Task: estimate the PBE0-D3(BJ) result for the gas-phase reaction CrO2(OEt)2 → CrO2(OEt) + OEt.
Answer: Cr-O bond length to the leaving ligand in the reactant 1.728 angstrom, total bond order to the leaving ligand (Wiberg-Mayer analysis) 0.88, relaxed bond stiffness (inverse compliance) of the bond being cleaved 428 N/m, q_Bader(LG), reactant (LG = leaving group) -0.40 e and De to unrelaxed fragments 333 kJ mol⁻¹